First-principles data

We ran PET-OMat-S (machine-learned potential) on CoGaOsZr [F4̄3m, no. 216] (remark: without LO-TO splitting) and found that its highest-frequency Γ mode without LO–TO splitting is 215 cm⁻¹.
When HgIn₄Se₃ [P2/c, no. 13] is calculated with DFT (PBEsol), the mean atomic volume is 25 Å³/atom.
We ran DFT-LDA on CoMn₂Sc₃ [P4/mmm, no. 123] and found that its net magnetic moment μ is 0.7 μ_B/atom.
We ran AM05 on NbPt3 [Pm-3m] (-1.5% uniaxial strain along [001]) and found that its mean density of states in a window of roughly ±0.2 eV centred on E_F is 1.378 states/eV per atom and its average v_F is 2.477 10⁵ m/s.
When Br₂I₂Ti [Cmmm, no. 65] (+3.6% shear strain between [001] and [100]) is calculated with SCAN, the hole eff. mass (directional harmonic avg.) is 1.552 m₀.
When SbSeI [P63mc] is calculated with HSE06+D3, the computed energy band gap is 1.7 eV. Measurements on SbSeI (Pnma) find an optical gap of 1.66 eV (single crystal, 300 K, optical transmission).
When Cd₄SSeTe₂ [Amm2, no. 38] is calculated with DFT (PBEsol), the ρ_calc is 5.611 g/cc and the average nearest-neighbor distance ⟨d_NN⟩ is 2.639 Å.
When Ag7Cu [P4/mmm] (-1% biaxial strain in the (110) plane) is calculated with EAM (force field), the energy relative to the unstrained structure is 0.965 meV per atom and the avg. in-plane stress (+ = tension) is -0.971 GPa.